Computed values

compound  symmetry  system  theory  remark  result
Y6C2N  C2/m  (010) surface, 5.3 Å film  r2SCAN+SOC  doubtful: it includes the strain energy of another functional's geometry  surface energy γ 1.48 J m⁻²
AgLiMoO4  I-4, no. 82  (100) surface, 5.0 Å film  HSEsol  -  CBM depth below vacuum 3.55 eV
Gd2Si2O7  C2/m  In substituting for Si, 1 in 6  PBEsol  -  cell length a 6.949 Å; b lattice parameter 9.128 Å; unit-cell edge length c 4.893 Å; average of the 4 shortest interatomic distances from the doping site 2.008 Å; change in average atomic volume 3.501 %
AgCu5  Cmmm, no. 65  (010) surface, 5.5 Å film  r2SCAN+SOC  doubtful: it includes the strain energy of another functional's geometry  surface energy γ 1.83 J m⁻²